DFT results

At the DFT-HSE06 level, TlRuH2Cl8 (No. 2) shows a sizes of the largest moments within atomic spheres (Ru) of 0.75 μB. According to DFT-HSE06, SrCr3Ti4O12 (No. 204) has a sizes of the largest moments within atomic spheres (Cr) of 3.12 μB.